Simulation summary

Calculations on triclinic Zn11SiSb10 (space group P1) with HSE06 yield a theoretical least direct gap of 0.61 eV. With r2SCAN+rVV10, we obtain for TlSbSe2 (space group R-3m) a shear modulus of 24 GPa and a Young's modulus of 61 GPa. Calculations on tetragonal CaIr2Si2 (space group I4/mmm) with r²SCAN yield an energy of formation of -1.02 eV/atom. With r2SCAN+rVV10, we obtain for tetragonal Cs2Cu2In2Te5 (space group I-4) a theoretical band gap of 1.01 eV. With r²SCAN, we obtain for SmTiN2 (space group Pmmn) a density of 7.21 g/cm³, an energy above competing phases of 96 meV/atom and a states at Fermi level of 0.43 per eV per atom. Calculations on monoclinic Ba3Sr2Co2N4 (space group P21/c) (temperature: 300) with Boltzmann equation in r2SCAN yield a mean width of the phonons, as a share of their frequency, in r2SCAN at 300 K of 5.9 % and a share of the lattice thermal conductivity that is tunnelling between modes in r2SCAN at 300 K of 35 %. With r2SCAN+rVV10, we obtain for the (12-3) surface of InGa2Al2Sb5 (space group C2) a surface energy of 0.69 J/m2. Calculations on rhombohedral LiIn4AlSe3S5 (space group R3m) with HSE06 yield a theoretical least direct gap of 1.49 eV. Calculations on monoclinic GeSb (germanium antimonide) (space group C2/m) with HSE06 yield a theoretical least direct gap of 0.60 eV. Calculations on monoclinic CuHg3O4 (space group C2/c) with r2SCAN+U yield a volume of 15.5 Å³/atom. Calculations on tetragonal Lu2Si2O7 (lutetium pyrosilicate) (space group P41212) with r2SCAN with the gap of HSE06, with independent particles yield a highest principal long-wave refractive index of 1.79 and an energy of the single oscillator that stands for its dispersion of 12.8 eV. With r²SCAN, we obtain for tetragonal Pt2ZrO6 (space group P42/mnm) a volume of 11.6 Å³/atom. Calculations on rhombohedral ScInS2 (space group R-3m) with r2SCAN+rVV10 yield a shear modulus of 31 GPa and a Young's modulus of 79 GPa. Calculations on rhombohedral Sn3Se4 (space group R-3m) with optB86b-vdW yield a net moment of 0.00 μB/atom. With HSE06, we obtain for hexagonal Ca(OH)Br (calcium hydroxide bromide) (space group P63mc) a theoretical least direct gap of 5.59 eV and a theoretical band gap with spin-orbit coupling of 5.40 eV. With HSE06, we obtain for BaWO3F2 (space group Pmn21) a static permittivity of 16.3.